AM05 run on Ge₃Si₄ [P1, no. 1], neutral Si-on-Ge antisite (SiGe) (site 1 of 6), Si-rich environment, 28 atoms per supercell (remark: doubtful: it includes the strain energy of another functional's geometry) finished: defect formation enthalpy ΔHf = 0.02 eV
PET-OMat-S (machine-learned potential) run on CaLaSn [P63/mmc], neutral La vacancy, 36-atom cell, from the pure elements finished: defect formation enthalpy ΔHf = 0.65 eV
PBE run on WC-type NbN, neutral Nb monovacancy (VNb), N-rich environment, 36 atoms per supercell (remark: doubtful: it includes the strain energy of another functional's geometry) finished: defect formation enthalpy ΔHf = 0.48 eV
PBE+D3(BJ) run on ordered MoS₁.₅Se₀.₅ [P-3m1, no. 164], neutral Se-on-S antisite (SeS) (site 2 of 3), pure-element reservoirs, 36-atom supercell finished: defect formation enthalpy ΔHf = 0.49 eV